Computed values

With PBEsol (partly with r2SCAN force constants) + T-matrix and Boltzmann transport, we obtain for P_{Al} in α-Al2O3 (R-3c, No. 167) (neutral, averaged over directions) (remark: the same calculation in r2SCAN missed its lab check) a threshold defect concentration (lowering the lattice thermal conductivity at 300 K by 10%) of 3.6e+19 cm⁻³ and a threshold defect concentration (lowering the lattice thermal conductivity at 300 K by 50%) of 6.5e+20 cm⁻³.

Calculations on Ti on B's site in BN (F-43m) (charge +1, no free-carrier scattering) with PBEsol (partly with r2SCAN force constants) + T-matrix and Boltzmann transport (remark: the same calculation in r2SCAN missed its lab check on dopants that give free carriers; the defect's scattering is probably a little low; from a small supercell, whose images affect the defect strongly) yield a threshold defect concentration (lowering the lattice thermal conductivity at 300 K by 10%) of 2.7e+18 cm⁻³ and a threshold defect concentration (lowering the lattice thermal conductivity at 300 K by 50%) of 5.1e+19 cm⁻³.

Calculations on Zn_{C} in 4H-SiC (4H polytype, hexagonal (h) C site, charge -1, 1 unpaired electron, no free-carrier scattering, averaged over directions) with HSE06 (partly with r2SCAN force constants) + T-matrix and Boltzmann transport (remark: the same calculation in r2SCAN missed its lab check on dopants that give free carriers; the defect's scattering is probably a little low; leaves out scattering by the defect's spin or reorientation; rough, as its electronic state depends on the k-points) yield a threshold defect concentration (lowering the lattice thermal conductivity at 300 K by 10%) of 8.2e+17 cm⁻³ and a threshold defect concentration (lowering the lattice thermal conductivity at 300 K by 50%) of 1.4e+19 cm⁻³.

With PBEsol (partly with r2SCAN force constants) + T-matrix and Boltzmann transport, we obtain for Y_{Al} in AlN (neutral, averaged over directions) (remark: the same calculation in r2SCAN missed its lab check) a threshold defect concentration (lowering the lattice thermal conductivity at 300 K by 10%) of 2.5e+18 cm⁻³ and a threshold defect concentration (lowering the lattice thermal conductivity at 300 K by 50%) of 5.3e+19 cm⁻³.

Calculations on Ni_{i} in MgO (neutral) with PBEsol (partly with r2SCAN force constants) + T-matrix and Boltzmann transport (remark: the same calculation in r2SCAN missed its lab check; rough, as an atom is too loosely held to be harmonic) yield a threshold defect concentration (lowering the lattice thermal conductivity at 300 K by 10%) of 9.7e+18 cm⁻³ and a threshold defect concentration (lowering the lattice thermal conductivity at 300 K by 50%) of 1.2e+20 cm⁻³.

Calculations on B_{Ge} in Ge (charge -1, no free-carrier scattering) with r2SCAN + T-matrix and Boltzmann transport (remark: this method missed its lab check on dopants that give free carriers) yield a threshold defect concentration (lowering the lattice thermal conductivity at 300 K by 10%) of 3.4e+19 cm⁻³ and a threshold defect concentration (lowering the lattice thermal conductivity at 300 K by 50%) of 6.6e+20 cm⁻³.

Calculations on Fe_{Si} in β-Si3N4 (charge -1, 5 unpaired electrons, no free-carrier scattering, averaged over directions) with HSE06 (partly with r2SCAN force constants) + T-matrix and Boltzmann transport (remark: the same calculation in r2SCAN missed its lab check on dopants that give free carriers; the defect's scattering is probably a little low; leaves out scattering by the defect's spin or reorientation; this method makes the pure crystal's conductivity far too high; a defect's relative effect may be much too large) yield a threshold defect concentration (lowering the lattice thermal conductivity at 300 K by 10%) of 5.2e+18 cm⁻³ and a threshold defect concentration (lowering the lattice thermal conductivity at 300 K by 50%) of 8e+19 cm⁻³.

Calculations on Be on Hf's site in monoclinic HfO2 (P21/c) (charge -2, Be relaxed off the site, like an interstitial beside a vacancy, no free-carrier scattering, averaged over directions) with HSE06 (partly with r2SCAN force constants) + T-matrix and Boltzmann transport (remark: the same calculation in r2SCAN missed its lab check on dopants that give free carriers; the defect's scattering is probably a little low; the host's anharmonic force constants fit less well than usual) yield a threshold defect concentration (lowering the lattice thermal conductivity at 300 K by 10%) of 3.1e+19 cm⁻³ and a threshold defect concentration (lowering the lattice thermal conductivity at 300 K by 50%) of 4.3e+20 cm⁻³.

Calculations on Zr_{In} in ZnInGaO4 (R3m, No. 160) (ordered model, charge +1, no free-carrier scattering, averaged over directions) with HSE06 (partly with r2SCAN force constants) + T-matrix and Boltzmann transport (remark: the same calculation in r2SCAN missed its lab check on dopants that give free carriers; the defect's scattering is probably a little low; the change in the bonds probably reaches beyond the atoms calculated; the real, disordered material conducts heat much less well) yield a threshold defect concentration (lowering the lattice thermal conductivity at 300 K by 10%) of 1.5e+20 cm⁻³.

Calculations on Sn_{Ga} in GaSb (charge +1, no free-carrier scattering) with HSE06 (partly with r2SCAN force constants) + T-matrix and Boltzmann transport (remark: the same calculation in r2SCAN missed its lab check on dopants that give free carriers; the defect's scattering is probably a little low) yield a threshold defect concentration (lowering the lattice thermal conductivity at 300 K by 10%) of 3.9e+19 cm⁻³ and a threshold defect concentration (lowering the lattice thermal conductivity at 300 K by 50%) of 6e+20 cm⁻³.

With PBEsol (partly with r2SCAN force constants) + T-matrix and Boltzmann transport, we obtain for O_{As} in GaAs (charge -1, O relaxed off the site, no free-carrier scattering) (remark: the same calculation in r2SCAN missed its lab check on dopants that give free carriers; the defect's scattering is probably a little low; from a small supercell, whose images affect the defect strongly; rough, as an atom is too loosely held to be harmonic) a threshold defect concentration (lowering the lattice thermal conductivity at 300 K by 10%) of 2.5e+18 cm⁻³ and a threshold defect concentration (lowering the lattice thermal conductivity at 300 K by 50%) of 4.1e+19 cm⁻³.

Calculations on Cu_{Ga} in β-Ga2O3 (octahedral Ga site, neutral, 2 unpaired electrons, averaged over directions) with r2SCAN + T-matrix and Boltzmann transport (remark: this method missed its lab check; leaves out scattering by the defect's spin or reorientation) yield a threshold defect concentration (lowering the lattice thermal conductivity at 300 K by 10%) of 4.9e+20 cm⁻³.

With r2SCAN + T-matrix and Boltzmann transport, we obtain for Mn_{i} in cubic diamond (C) (charge +1, no free-carrier scattering) (remark: this method missed its lab check on dopants that give free carriers; rough, as a distortion around the defect is nearly unstable) a threshold defect concentration (lowering the lattice thermal conductivity at 300 K by 10%) of 6.9e+17 cm⁻³ and a threshold defect concentration (lowering the lattice thermal conductivity at 300 K by 50%) of 9.1e+18 cm⁻³.

Calculations on a vacancy on O's site in monoclinic ZrO2 (P21/c) (threefold O site, charge +2, no free-carrier scattering, averaged over directions) with HSE06 (partly with r2SCAN force constants) + T-matrix and Boltzmann transport (remark: the same calculation in r2SCAN missed its lab check on dopants that give free carriers; the defect's scattering is probably a little low; the host's anharmonic force constants fit less well than usual; a lower structure may have been missed; this charge state may not be the stable one) yield a threshold defect concentration (lowering the lattice thermal conductivity at 300 K by 10%) of 6.4e+19 cm⁻³.

Calculations on C_{Sn} in rutile SnO2 (neutral, C relaxed off the site, like an interstitial beside a vacancy, averaged over directions) with HSE06 (partly with r2SCAN force constants) + T-matrix and Boltzmann transport (remark: the same calculation in r2SCAN missed its lab check) yield a threshold defect concentration (lowering the lattice thermal conductivity at 300 K by 10%) of 7e+18 cm⁻³ and a threshold defect concentration (lowering the lattice thermal conductivity at 300 K by 50%) of 9.9e+19 cm⁻³.

Calculations on Si_{P} in GaP (charge -1, no free-carrier scattering) with HSE06 (partly with r2SCAN force constants) + T-matrix and Boltzmann transport (remark: the same calculation in r2SCAN missed its lab check on dopants that give free carriers; the defect's scattering is probably a little low) yield a threshold defect concentration (lowering the lattice thermal conductivity at 300 K by 10%) of 6.1e+19 cm⁻³.